Computed values

r2SCAN on r2SCAN+rVV10 geometries run on Ru(0001)-(2×2) with 0.25 ML of O in hcp sites, surface Ru atom (bonded to 9 Ru, and to Zn of the adsorbate; 1.2 Å below the adsorbate-free surface's top heavy atom) beside reacted ZnEt2 (split into C2H5Zn (on Ru) and C2H5 (on Ru)), surface coverage 0.57 nm⁻² (remark: other products may be lower) finished: Bader charge of Ru (ground state) = -0.07 e, Bader charge of Ru (with the core hole, counting its charge) = -0.35 e
HSE06 on r2SCAN geometries run on amorphous In-Ga-Zn oxide (In:Ga:Zn = 2:3:1), O atom (bonded to 2 Ga and 1 Zn; 2.56 Å from the defect) at an O vacancy holding one H (charge +1; as H on metal; the missing O was bonded to 1 In, 2 Ga and 1 Zn; nearest metals Ga at 2.0 Å, Zn at 2.1 Å, In at 2.3 Å, Ga at 2.4 Å and Ga at 3.4 Å) (remark: such values missed their lab check; a learned potential made the glass; includes a lasting rearrangement of the glass; the sign means little, as η is near 1) finished: quadrupole coupling C_Q of ¹⁷O = -4.47 MHz